First-principles data

compound	space group	case	theory	remark	result
Ru-for-Cu substitution at the Al-terminated θ-CuAl₂(001) ∥ 2L graphene CSL interface	-	solute density one per 1.08 nm², 3:20 coincidence cell, 15° rotation, graphene strained by 3.5% and -0.4%	r2SCAN+rVV10	not checked against measurements; an idealized interface, with no sites tried inside the graphene	free-surface segregation energy from a substitutional site in bulk CuAl2 (negative if bound) (solute on the CuAl2 fracture surface) -0.24 eV
SeZn	-	Bi_Zn	r2SCAN	-	distance from the Bi atom to its nearest neighbour, Se (charge 0) 2.73 Å; displacement of the Bi atom from the lattice site (charge 0) 0.81 Å
reaction Ir(MeCp)(cod)* → Ir(cyclo[C(CH2)CHCHCHCH])(cod)* + H* on Ir(111)	-	cod: 1,5-cyclooctadiene	harmonic transition-state theory on r2SCAN+rVV10//rev-vdW-DF2	the same calculation in rev-vdW-DF2 missed its lab check on barriers; an adsorbate's ring lies on the surface, and has nearly left its metal	log10 of the backward rate constant in s⁻¹ (300 °C, per site at unit coverages) -18.7
amorphous InGaZnO_x (In/Ga/Zn molar ratio 3/1/2)	-	O atom (bonded to 1 In, 1 Ga and 2 Zn; 3.76 Å from the defect) at interstitial H (charge +1; as a hydroxyl; nearest metals Zn at 2.4 Å, In at 2.5 Å, Zn at 2.7 Å, In at 2.8 Å and Ga at 2.8 Å)	LAK on r2SCAN geometries	such values missed their lab check; a learned potential made the glass	quadrupole coupling C_Q of ¹⁷O -1.54 MHz
hydrogenated amorphous silicon, with 10% H (modelled as H12Si108)	-	reaction Si-H + NH3 → Si-NH2 + H2 of one molecule with one Si-H bond, at one 1.5 Å bond picked as typical, with the attacked Si bonded to H at 1.50, Si at 2.35, Si at 2.36 and Si at 2.36 Å, and the leaving H to 1 Si	r2SCAN+rVV10	not checked against measurements; a learned potential made the glass; some cells of the glass have a lower form	energy of the molecule beside the bond before it reacts (relative to the free gas and the empty glass) 1.19 eV
O vacancy with added S near the amorphous SiO₂/amorphous InGaZnO₄ interface	-	within non-crystalline InGaZnO₄, 0.7 Å from interface no. 2	TASK	one site in one model; one charge is only metastable; the glass itself may hold the carrier; the same calculation in HSE06 missed its lab check	transition level above valence band of amorphous InGaZnO4 (+1/0) -0.11 eV
COH* dissociation to CO* + H* on the HfN(100) surface exposing both Hf and N	-	-	optB88-vdW//rev-vdW-DF2	the same calculation in rev-vdW-DF2 missed its lab check	activation barrier from the adsorbed reactant 0.84 eV
Si(111) with singly terminated top-layer atoms (0.9 per nm² carrying Br instead of H, any others keeping H)	-	recoil ejection of SiBr from the surface, whole SiBr group kicked along the outward surface normal, 3 Si–Si bonds to the surface, group's Si atom 2.26 Å below the topmost atom, 1.15 nm² cell, 0 K	PBEsol on r2SCAN geometries	the same calculation in r2SCAN missed its lab check on differences between elements' cohesive energies	frozen-atom removal energy (to take neutral SiBr far away with every atom frozen) 6.15 eV
a-In₂O₃	-	In atom (bonded to 6 O at 2.11 to 2.29 Å), quenched structure 5, no defects	LAK on r2SCAN geometries	such values missed their lab check, which had only other elements; a learned potential made the glass	quadrupole coupling C_Q of ¹¹⁵In 137 MHz
amorphous In-Zn mixed oxide with a molar In-to-Zn ratio of 1:5	-	O atom (bonded to 4 Zn; to 1 In and 3 Zn without the defect; 3.93 Å from the defect) at an O vacancy with one H 3.5 Å away (charge -1; as H on metal; the missing O was bonded to 1 In and 3 Zn; the metals nearest to the vacant site are In at 1.6 Å, Zn at 1.9 Å, Zn at 2.6 Å, Zn at 2.6 Å and Zn at 3.0 Å)	r2SCAN	such values missed their lab check; a learned potential made the glass; metals trap two of the electrons, and in HSE06 such forms are almost never as stable as charge +1; includes a lasting rearrangement of the glass	quadrupole coupling C_Q of ¹⁷O -2.14 MHz; field-gradient asymmetry η 0.64
7-cation-layer α-Al₂O₃(0001) slab (corundum, R3̄c) in vacuum	-	p(2×2), bare surfaces, 1 Sc_Al per 78 Å² cell in the top cation layer, hkl on a = 4.8, b = 4.8, c = 13.0 Å	r2SCAN+rVV10	not checked against measurements	mean effective coordination number of Sc 3.0; mean bond length of Sc 1.883 Å; mean Bader charge of Sc 2.00 e; mean change in the bond vectors far from the dopants 0.00 Å
amorphous In-Ga mixed oxide with a molar In-to-Ga ratio of 3:1	-	O atom (bonded to 2 In and 1 Ga; 4.00 Å from the defect) at interstitial H (charge +1; as a hydroxyl; nearest metals Ga at 2.4 Å, In at 2.6 Å, In at 2.7 Å, In at 2.9 Å and In at 3.1 Å)	r2SCAN	such values missed their lab check; a learned potential made the glass	quadrupole coupling C_Q of ¹⁷O 3.46 MHz; field-gradient asymmetry η 0.61
surface AlH(CH₃)₂ splitting into AlH(CH₃) and CH₃, all adsorbed, on Al/Ir-terminated IrAl(110) precovered with 7.8 Cl per nm²	-	simulation cell of 1.02 nm² in the surface plane	harmonic transition-state theory on RPBE//rev-vdW-DF2	an adsorbed state may be short-lived; it may split as it lands; the saddle has no imaginary mode on a rigid slab; the surface itself rearranges; the layer rearranges into a higher form than its reference, and a lower one may exist; the barrier may be too low, as DFT didn't follow the whole path	log10 of the forward rate constant in s⁻¹ (200 °C) 1.4; log10 of the forward rate constant in s⁻¹ (300 °C) 3.3; log10 of the forward rate constant in s⁻¹ (400 °C) 4.6
bare NiSi(010), in the setting Pnma, whose b is the shortest axis	-	O atom (bonded to C and Si; one of 2 alike) of intact adsorbed Si(OEt)4, coverage 0.44 per nm²	r2SCAN on r2SCAN+rVV10 geometries	the thin slab distorts; the surface is metastable, as it has a lower form	Bader charge of O (ground state) -1.40 e; Bader charge of O (with the core hole, counting its charge) -0.81 e; adsorbate's gain of Bader electrons with the core hole (which overstates the charge transfer) 0.39; range of the initial-state O 1s shifts over the like atoms (highest less lowest) 0.25 eV
borosilicate glass with a 4:15 molar ratio of boron to silicon (model composition Si₃₀B₈O₇₂)	-	reaction Si-O + NH3 → Si-NH2 + H-O of one molecule with one Si-O bond, attack on Si bonded to 4 O, cleaving one typical 1.61 Å bond to O that bridges 2 Si at 144°	r2SCAN+rVV10	not checked against measurements; the glass is a bond-switching model	energy of the molecule beside the bond before it reacts (relative to the free gas and the empty glass) -0.40 eV
interstitial oxygen near the interface between amorphous HfO₂ and monolayer MoS₂	-	0.0 Å into the monolayer MoS2 from interface 2, bonded to 1 Hf + 1 S at charge 0, bonded to 1 Hf + 1 S at charge -2, Fermi level at the VBM of monolayer MoS2, against O2 molecules	HSE06+D3(BJ)	one site in one model; includes a wider rearrangement of the stack; not converged with the cell's size; not checked against measurements	formation energy (charge 0) -0.95 eV; formation energy (charge -1) 1.08 eV; formation energy (charge -2) 3.02 eV
amorphous InGaZnO_x (In/Ga/Zn molar ratio 2/1/2)	-	O atom (bonded to 1 In and 2 Ga; to 2 In and 2 Ga without the defect; 3.63 Å from the defect) at interstitial H (charge -1; as a hydroxyl; nearest metals Zn at 2.5 Å, In at 2.7 Å, In at 2.8 Å, In at 3.0 Å and Zn at 3.1 Å)	LAK on r2SCAN geometries	such values missed their lab check; a learned potential made the glass; metals trap two of the electrons, and in HSE06 such forms are almost never as stable as charge +1; includes a lasting rearrangement of the glass	quadrupole coupling C_Q of ¹⁷O 4.35 MHz
β-Ga2O3	C2/m	Be on Ga's site next to Li on Ga's site, charge -2, spin 1/2, on the Ga site with 4 O at a mean 1.84 Å and the Ga site with 6 O at a mean 2.00 Å, about C1 symmetry, nucleus: Ga with 4 O at 1.81 to 1.86 Å, 3.37 Å from the atom with the most spin	HSE06	-	quadrupole coupling eQVzz/h of ⁶⁹Ga -20.0 MHz; field-gradient asymmetry η 0.62; net spin on the atom (in its Voronoi cell) -0.001 electrons; net p spin on the atom (in its PAW sphere) -0.001 electrons
GaN	-	S_N–Fᵢ, charge 0, Cs symmetry, local vibrational mode: the 2nd highest of 7, mostly of atoms other than the defect's F	r2SCAN	may lie within the host's longitudinal optical band	share of the mode's kinetic energy (on an N 2.35 Å from the defect's F) 0.43; share of the mode's kinetic energy (on an N 2.34 Å from the defect's F) 0.33; share of the mode's kinetic energy (on the defect's F) 0.07
amorphous In-Zn oxide (In:Zn = 2:1)	-	In atom (bonded to 6 O; 3.15 Å from the defect) at an O vacancy (charge +2; the missing O was bonded to 2 In and 2 Zn; nearest metals Zn at 2.1 Å, In at 2.4 Å, Zn at 2.5 Å, In at 2.7 Å and In at 3.2 Å)	r2SCAN	not checked against measurements; a learned potential made the glass; without the cell's charged background, about 0.2 eV higher per unit of positive charge; with the core hole its sign may differ	initial-state In 1s binding-energy shift (relative to its element's mean in the defect-free film) 0.55 eV; initial-state In 1s binding-energy shift (relative to the same atom without the defect) 0.08 eV
Si-O scission of Si(CH₂OH)(OH)₂-OSiH₃ by H2O in pure water, modelling a low-k film or a silane-derived monolayer	-	in neat water with 3 additional explicit waters, associative route	PBE0-D3(BJ)/SMD//B3LYP-D4	this method missed its lab check	Gibbs energy of the reactant complex relative to the separated reactants (25 °C) 3.2 kJ/mol; Gibbs energy of the intermediate relative to the separated reactants (adduct, 25 °C) 73.6 kJ/mol; Gibbs energy of the product complex relative to the separated reactants (25 °C) 17.4 kJ/mol
H₂(ads) → 2 H(ads) on Al/Rh-terminated RhAl(110), Cl precoverage 6.9 nm⁻²	-	simulation cell of 1.01 nm² in the surface plane	rev-vdW-DF2	this method missed its lab check on clean surfaces' barriers	activation barrier from the adsorbed reactant 0.07 eV; reverse activation barrier from the separately adsorbed products 0.36 eV; energy of the transition state less that on the clean surface, both relative to the gas 0.24 eV
Si dangling orbital (•Si≡Ge2O) in the near-interface region of HfO₂/SiO₂ on (001)-oriented Si₀.₇₅Ge₀.₂₅ strained to the Si lattice	-	0.4 Å into the Si0.75Ge0.25 from interface 4, the lower (001) face of Si0.75Ge0.25 against SiO2, total charge 0, reaction: Si• + HF → Si-F + H	LC-ωPBE	one path at one site in one model; the released atom ends up bonded, not free; an end point may not be fully relaxed; not checked against measurements	energy of the final state relative to the neutral dangling bond alone and HF in the gas -1.91 eV
As₂Se₃ (amorphous)	-	one Ar atom	transition-state theory on rev-vdW-DF2 on r2SCAN+rVV10 geometries	not checked against measurements; a learned potential made the glass; uncertain by an order of magnitude or more; a real film may be far more permeable; in some cells one of the path's saddles is unconfirmed, so the barrier may be too low, or a lower path may be missing, or the top is approximate, as no saddle converged	log10 of the permeability in mol/(m s Pa) (dilute gas, 25 °C, median over 5 cells) -30.1; log10 of the permeability in mol/(m s Pa) (dilute gas, 200 °C, median over 5 cells) -24.1; log10 of the permeability in mol/(m s Pa) (dilute gas, 400 °C, median over 5 cells) -21.1
amorphous In-Zn mixed oxide with a molar In-to-Zn ratio of 5:1	-	O atom (bonded to 4 In at 2.15 to 2.35 Å), quenched structure 6, no defects	r2SCAN with semicore states	such values missed their lab check; a learned potential made the glass	quadrupole coupling C_Q of ¹⁷O -1.83 MHz
am-InGaZnO₄ with a surface OH concentration of 6.9 per nm²	-	C atom (in C7H11NZr; bonded to 3 H and N; one of 2 alike) of the adsorbed product of the step O-H* + O-Zr(C5H5)(NMe2)2* → (O)2Zr(C5H5)(NMe2)* + HNMe2 (earlier: ZrCp(NMe2)3 binds at O-H and loses NMe2 as HNMe2), adsorbed at a surface density of 0.86 × 10¹⁴ per cm²	r2SCAN ΔSCF on r2SCAN+rVV10 geometries	its lab check passed, but had no case like this; one small patch, and a learned potential made the glass; the surface is metastable, as it has a lower form; the product may have lower forms	core-level C 1s binding energy (from the vacuum level of the adsorbate-free surface, calibrated to one measured line) 290.81 eV
AlN	-	O_N–Zr_Al, charge +1, spin 1/2, about Cs symmetry, nucleus: Zr with 4 N at 2.04 to 2.69 Å and 1 O at 2.20 Å, part of the defect and with the most spin	PBEsol on HSE06 geometries	hardly checked against measurements for such a metal; the orbital term is left out, and may be large; the isotropic part lacks core polarization	axial ⁹¹Zr hyperfine coupling b (A∥ = a + 2b) 20.0 MHz
rutile GeO₂	-	Ga_Ge–Si_Ge, global-minimum configuration found for each charge state	DD-r2SCAN	the supercell may bias an open shell's anisotropy; not checked against measurements	lowest principal value of the elastic dipole (positive if it expands the crystal) (charge 0) -3.6 eV; middle principal value of the elastic dipole (positive if it expands the crystal) (charge 0) -1.7 eV; highest principal value of the elastic dipole (positive if it expands the crystal) (charge 0) 2.6 eV
amorphous In-Zn mixed oxide with a molar In-to-Zn ratio of 1:2	-	O atom (bonded to 1 In and 3 Zn; 3.99 Å from the defect) at interstitial H (charge -1; as H on metal; nearest metals Zn at 1.6 Å, In at 1.9 Å, Zn at 2.1 Å, Zn at 2.6 Å and Zn at 3.2 Å)	r2SCAN	such values missed their lab check; a learned potential made the glass; usually not the lowest form at this charge	quadrupole coupling C_Q of ¹⁷O -2.20 MHz; field-gradient asymmetry η 0.69
monolayer H-MoTe₂ on a polar CuBiP₂S₆ monolayer	-	√3×√3 on 1×1 cells, rotated by 30°, the polar layer strained to fit, the polar layer's dipole away from H-MoTe2, which lies on its side without the Cu	r2SCAN+rVV10	not checked against measurements	valence band maximum relative to the vacuum above (at Γ in the supercell's folded zone) -5.072 eV; share of the valence band maximum on layer 1 from the bottom 0.00 %; share of the valence band maximum on layer 2 from the bottom 100 %; conduction band minimum relative to the vacuum above (at K in the supercell's folded zone) -3.967 eV; share of the conduction band minimum on layer 1 from the bottom 89 %; share of the conduction band minimum on layer 2 from the bottom 11 %
AlCV₂	P6₃/mmc	Nb_Al	optB86b-vdW on r2SCAN geometries	not checked against measurements	solution energy (against bulk Nb and bulk Al) 0.98 eV
wet-chemical scission of the tin silicate model compound SnF₃–OSi(OH)₃ at its Sn–O linkage by HF combined with H₃O⁺ in aqueous medium	-	with 3 extra waters treated explicitly, 1 mol L⁻¹ preassembled etchant, metal first coordinates the incoming group	r2SCAN-D4/SMD//B3LYP-D4	this method missed its lab check; includes the metal's uptake of water; the metal may hold too few waters; forms with a further bridge, which can be much lower, were left out	Gibbs energy of the reactant complex relative to the separated reactants (25 °C) -87.1 kJ/mol; Gibbs energy of the first transition state relative to the separated reactants (Sn-F forms and H transfer, 25 °C) -56.6 kJ/mol; Gibbs energy of the first intermediate relative to the separated reactants (with the bond whole and a new group other than water on the metal, 25 °C) -106.3 kJ/mol; Gibbs energy of the second intermediate relative to the separated reactants (with the bond whole and a new group other than water on the metal, 25 °C) -102.0 kJ/mol; Gibbs energy of the third transition state relative to the separated reactants (Sn-O breaks, 25 °C) -74.9 kJ/mol; Gibbs energy of the product complex relative to the separated reactants (25 °C) -112.3 kJ/mol